r²SCAN gives VN in P-6m2 a formation energy per atom of -1.34 eV atom⁻¹. Experimentally, VN (Fm-3m) has a formation enthalpy of -217.2 kJ/mol (298 K).

optB88-vdW//rev-vdW-DF2 gives the reaction CHCHCHC* + O* → CCHCHC* + OH* on Ru(10-11) (remark: the same calculation in rev-vdW-DF2 missed its lab check) an activation energy Ea (reference: reactants adsorbed separately) of 1.46 eV.

RPBE on rescaled r2SCAN geometries gives an isolated [110] nanowire with a diameter of 0.47 nm, made of molybdenum disilicide (MoSi₂) in #139 (6-atom Mo₂Si₄ repeat unit, axial transport at 300 K) (remark: not checked against measurements; partly reconstructed from the ideal cut; functionals differ widely on its moments; its moments gain little, and may vanish with more k-points; very sensitive to the Fermi level) a Sharvin conductance of 1.77 G₀, a ballistic conductance per unit area of 0.762 ×10¹⁵ S/m², a Sharvin conductance per unit area relative to the bulk value of 6.58 and a relative conductivity σ/σ_bulk (constant-τ approximation, same τ for both) of 5.17.

r²SCAN predicts that a Ga atom (neighbours O at 1.80, 1.81 and 1.90 Å; nearest metal Ga at 2.83 Å; 1.53 Å from the defect) with the most spin in its sphere at an O vacancy (charge +1; the missing O was bonded to 1 In and 2 Ga; nearest metals Ga at 1.5 Å, Ga at 1.7 Å, In at 2.4 Å, In at 3.4 Å and In at 3.7 Å) in a-InGaZnO₄ (cooling rate 270 K/ps) (remark: not checked against measurements; a learned potential made the glass; this method's Ga and In couplings were 30 to 70% too small in two measured radicals; the isotropic part lacks core polarization; this form is never the stable one in HSE06) has a ⁶⁹Ga isotropic HFC constant of 1240 MHz, a ⁶⁹Ga principal hyperfine coupling (smallest in magnitude) of 1181 MHz, an intermediate-magnitude principal component of the gallium-69 hyperfine interaction of 1186 MHz and a principal ⁶⁹Ga HFCC (largest in magnitude) of 1355 MHz.

HSE06-D3(BJ)//r2SCAN+rVV10 predicts that the reaction N-AlMe(OiPr)* + NH2 → N-Al(OiPr)(CH2)* + NH3 (hydrogen abstraction by a radical; following N-H* + AlMe2(OiPr) → N-AlMe(OiPr)* + CH4; the grafted Al is bonded to one N and one NH2 of the surface) on (101̄0) surface of AlN with one NH₂ group on each outermost aluminum atom and one hydrogen atom on each outermost nitrogen atom (cell area 0.93 nm²) has a lowest unoccupied energy level of the product slab with respect to vacuum, without any gaseous by-product of -2.19 eV.

scalar-relativistic MP2 predicts that an isolated pair of neutral Cl and Sn atoms (lowest electronic state found, classical scattering by the repulsive part of the potential, by centre-of-mass energy) (remark: not checked against measurements; less sure, as one determinant describes the pair poorly) has a σMT(E = 1000 eV) of 1.35 Å².

r2SCAN-D4//ωB97X-D3(BJ) predicts that the gas-phase dissociative electron attachment e⁻ + P(tBu) → P + tBu⁻ (remark: not checked against measurements) has a 0 K thermochemical limit for the reaction of 2.49 eV.

r2SCAN+rVV10//rev-vdW-DF2 predicts that the surface dissociation step C₂H₆(ad) → 2 CH₃(ad) on copper(111) (remark: not checked against measurements) has a ΔE of reaction with adsorbates at infinite separation of 0.77 eV.

ωB97M-V/C-PCM//B3LYP-D4 gives H₂PO₄⁻-assisted hydrolysis of the Si–O bond in Si(OH)F₂-OSiH₃ (SiO₂ cluster model) in aqueous solution (3 additional explicit water molecules, 1 M etchant, associative mechanism) (remark: this method missed its lab check) a G_rel of the reactant complex (RC) at 25 °C, with the infinitely separated reactants set to zero of 5.1 kJ mol⁻¹, a first transition-state free energy referenced to the reactants at infinite separation (silicon–oxygen bond formation, 25 °C) of 21.4 kJ mol⁻¹, a free energy of intermediate 1 (adduct) at 25 °C with respect to the separated reactants of 12.8 kJ mol⁻¹, a ΔG of TS2 vs. separated reactants (H transfer, 25 °C) of 11.7 kJ mol⁻¹, a Gibbs free energy change from the separated reactants to the second intermediate, an adduct, at 25 °C of 8.8 kJ mol⁻¹ and a relative free energy ΔG of the adduct INT3 at 25 °C with the separated reactants as reference of 27.9 kJ mol⁻¹.

ωB97M-V//ωB97X-D3(BJ) gives gaseous AlMe(Me-amd) (name: (N,N'-dimethylacetamidinato)(methyl)aluminium) a cation relaxation energy (E_relaxed − E_neutral geometry) of -1.10 eV and a ΔE_relax (anion, neutral geometry → anion geometry) of -0.33 eV.

r2SCAN+rVV10 predicts that the reaction C3H8(g) → CH(CH3)2* + H* (dissociative adsorption; CH(CH3)2 goes to the Si atom and H to the C atom) at two bonded surface atoms (bare Si and bare C) on otherwise H-covered 4H-SiC(11-20) (1.07 nm² cell) has a Bader net atomic charge on the reacting Si atom, transition state of 2.81 e and a Bader net atomic charge on the reacting H atom, transition state of 0.15 e.

r2SCAN molecular dynamics gives one impact of a neutral 8 eV He atom on bare (100) face of W (target at 0 K, bombarded at normal incidence, line of incidence 1.27 Å from W in the surface plane and 1.01 Å from W 1.5 Å beneath it, depth zero at the highest host atom, negative on the vacuum side) (remark: one trajectory, not a mean) a depth coordinate of the projectile at time 19.6 fs of -0.20 Å, a depth coordinate of the projectile at time 24.9 fs of -0.01 Å, a depth coordinate of the projectile at time 34.2 fs of -0.53 Å, a depth coordinate of the projectile at time 41.9 fs of -1.39 Å, a depth coordinate of the projectile at time 49 fs of -2.35 Å and a depth coordinate of the projectile at time 55.8 fs of -3.34 Å.

dielectric-dependent range-separated hybrid r2SCAN gives an adatom of H on free-standing monolayer WS2 (2H) under 2% biaxial compression an equilibrium charge state at midgap of 0.00 e, a highest thermodynamically stable charge state of 1 e and a q_min (stable charge states) of -1 e.

harmonic transition-state theory on rev-vdW-DF2 predicts that acac loss from adsorbed SiCl₃OC(CH₃)(CHC(CH₃)(O)), giving acac* + SiCl₃*, on Co/Si-terminated CoSi(100) (acac: acetylacetonate) (remark: this method missed its lab check on barriers; a lower, chelated state may have been missed; only an estimate, as no saddle converged) has a log10 of the forward rate coefficient in s⁻¹ at 200 °C of 6.7, a log10 of the forward rate coefficient in s⁻¹ at 300 °C of 7.9 and a log10 of the forward rate coefficient in s⁻¹ at 400 °C of 8.7.

PBEsol predicts that ZrO₂ (polar orthorhombic, No. 29) doped with Y and Ta on 6.25% and 6.25% of the cation sites respectively (film orientation (001), biaxial strain -2%, one Zr₂₈Y₂Ta₂O₆₄ SQS, switching path: uniform, polar ↔ spacer layer swap) (remark: the same calculation in r2SCAN+rVV10 missed its lab check; real films switch at far lower fields) has an intrinsic coercive field from the maximum slope of the switching path, forward of 9.6 MV/cm and an intrinsic switching field from the maximum slope of the energy path, backward of 10.1 MV/cm.

detailed balance with unit sticking on RPBE//rev-vdW-DF2 predicts that CH₃N(CH₃)CH₂C(CH₃)O adsorbed on θ-CuAl₂(001) with Al termination (remark: the same calculation in rev-vdW-DF2 missed its lab check on binding energies) has a log10 of the rate constant for desorption in s⁻¹ at 200 °C of 6.3, a log10 of the rate constant for desorption in s⁻¹ at 300 °C of 8.8 and a log10 of the rate constant for desorption in s⁻¹ at 400 °C of 10.4.

PBEsol gives MgAg2Zn in Fm-3m (remark: not checked against measurements) an electron-phonon coupling constant λ of 0.309, a transport lambda from the Eliashberg transport spectral function, 2∫α²_trF(ω)/ω dω of 0.321 and a logarithmically averaged phonon energy ħω_log of 10.3 meV.

harmonic transition-state theory on rev-vdW-DF2 gives the reaction CH3CH2CHC* → CH3CHCHC* + H* on Al/Ni-terminated NiAl(110) (remark: this method missed its lab check on barriers) a log10 of the forward rate coefficient in s⁻¹ at 200 °C of 2.5, a log10 of the forward rate coefficient in s⁻¹ at 300 °C of 4.3, a log10 of the forward rate coefficient in s⁻¹ at 400 °C of 5.5 and a log10 of the backward rate constant in site⁻¹ s⁻¹ at 300 °C and unit coverages of 6.7.

r2SCAN+rVV10 predicts that wurtzite AlN with Sc on 50% of the cation sites ((0001) film at -1% biaxial strain, one quasi-random Al24Sc24N48 cell, uniform polarization reversal through the layered hexagonal structure) (remark: not checked against measurements) has an activation barrier for ferroelectric switching of 123.6 meV per formula unit and an energy difference between the reversed and initial states at fixed dopant positions of 2.4 meV per formula unit.

rev-vdW-DF2 on r2SCAN+rVV10 geometries predicts that one CH4 molecule in amorphous SiO2 with one OH group to six Si (modelled as Si36O75H6) (at one cell's lowest site, centred 3.34 Å from the nearest atom of the undisturbed glass, closest contact H to H 2.57 Å) (remark: not checked against measurements; the glass is a bond-switching model) has a binding energy of the dissolved species in the host (free gas as zero, negative if bound) of -0.34 eV.

LAK on r2SCAN geometries gives an O atom (bonded to 2 In and 1 Zn; 3.00 Å from the defect) at interstitial H (charge -1; as H on metal; nearest metals Zn at 1.7 Å, In at 2.0 Å, Zn at 2.4 Å, Ga at 3.2 Å and In at 3.2 Å) in amorphous In-Ga-Zn-O (In:Ga:Zn = 4:2:3) (remark: such values missed their lab check; a learned potential made the glass; usually not the lowest form at this charge) an electric quadrupole coupling constant C_Q of the O-17 nucleus of 5.19 MHz.

transition-state theory on optB88-vdW//r2SCAN+rVV10 gives tricarbonyl(trimethylenemethane)ruthenium adsorbed on a full inhibitor layer of acetylacetone (enol) (bound by Hacac → C5H7O2* + H*; 2.6 per nm²) on bare C54-TiSi₂(001) slab (1.57 nm² surface unit cell, gas-phase pressure of 10 Pa) (remark: not checked against measurements; the slab has a lower form; with estimated vibrations) a lg θeq for molecular adsorption at 250 °C, with no reactions considered of -7.2.

LAK on r2SCAN geometries predicts that an In atom (bonded to 5 O; to 6 O without the defect; 2.25 Å from the defect) at an O vacancy (charge 0; the missing O was bonded to 4 In; nearest metals In at 1.7 Å, In at 2.1 Å, In at 2.2 Å, In at 2.4 Å and Ga at 3.4 Å) in amorphous In-Ga-Zn-O (In:Ga:Zn = 3:1:2) (remark: such values missed their lab check, which had only other elements; a learned potential made the glass; includes a lasting rearrangement of the glass) has a ¹¹⁵In quadrupole coupling C_Q (eQV_zz/h) of -255 MHz.

RPBE//rev-vdW-DF2 gives decomposition of adsorbed CH₂C(O)CHCCH to adsorbed CH₂C(O)CHC and adsorbed CH on the Mo(110) surface an activation energy (Ea) relative to the adsorbed reactant state of 1.00 eV.